{"formula": "GeAs2Te4", "sg": "R3m", "xc": "rev-vdW-DF2", "net magnetic moment μ [Bohr magnetons per atom]": 0.00}
{"formula": "Mg4Ba3Si4(121)", "sg": "Immm", "xc": "r2SCAN meta-GGA", "work function [eV]": 3.20}
{"formula": "PaCu3Se4", "sg": "P-43m", "xc": "r2SCAN meta-GGA", "heat of formation [eV per atom]": -0.51}
{"formula": "Cu3Ce2Sr10O6N6", "sg": "Immm", "xc": "r2SCAN meta-GGA", "heat of formation [eV per atom]": -1.81}
{"formula": "Ge7SiO16", "sg": "Pmmm", "xc": "r2SCAN meta-GGA", "elastic shear modulus [GPa]": 156, "Young's modulus of elasticity [GPa]": 389}
{"formula": "Al13Pd7", "sg": "Pm", "xc": "r2SCAN meta-GGA", "cell volume per atom [Å^3/atom]": 16.1}
{"formula": "LaI2", "sg": "P-3m1", "xc": "r²SCAN+D4", "remark": "the magnetic order is undecided", "max. atomic moment [μ_B]": 0.05, "magnetic polarization J [T]": 0.01, "magnitude of the spin polarisation P at the Fermi energy [%]": 8, "energy of the lowest non-ferromagnetic order relative to the ferromagnetic state [meV per magnetic atom]": 0.4}
{"formula": "Ba3H2Si2O6", "sg": "Pmn21", "xc": "r²SCAN+rVV10", "cell volume per atom [Å^3/atom]": 17.2}
{"formula": "SrYAgTe3", "sg": "Pnma", "xc": "r2SCAN meta-GGA", "heat of formation [eV per atom]": -1.42}
{"formula": "Re2TaC", "sg": "I4/mmm", "xc": "r2SCAN meta-GGA", "net magnetic moment μ [Bohr magnetons per atom]": 0.00}
{"formula": "Al2NaRbSe4", "sg": "C2", "xc": "HSE06 hybrid DFT", "computed minimum direct energy gap [eV]": 3.46}
{"formula": "Sn4Se3S5", "sg": "R3m", "xc": "r²SCAN+rVV10", "shallow-donor binding energy in the hydrogenic effective-mass approximation [meV]": 30.5, "effective donor Bohr radius aD [angstrom]": 17.4, "effective static dielectric constant seen by a point charge": 13.6}
{"formula": "Al3In2P5", "sg": "Cmc2_1", "xc": "r2SCAN meta-GGA", "ρ [g cm⁻³]": 3.44, "energy above the convex hull of competing phases [meV atom⁻¹]": 14, "E_coh per atom [eV per atom]": 3.83}
{"formula": "Ga6Co5Mn(100)", "sg": "Immm", "xc": "r2SCAN meta-GGA", "work function [eV]": 4.71}
{"formula": "BaAu2SnSe4", "sg": "P422", "xc": "HSE06 hybrid DFT", "computed minimum direct energy gap [eV]": 1.44, "bandgap calculated with spin–orbit coupling (SOC) [eV]": 1.23}
{"formula": "Ta2Mo4C5", "sg": "P2/m", "case": "dilute O solute", "xc": "r2SCAN meta-GGA", "C-site substitutional solution enthalpy of O [eV]": -3.25, "E_sol(O_C) at the solubility limit [eV]": 0.62, "volume change per O atom substituting for C [Å^3]": 0.9}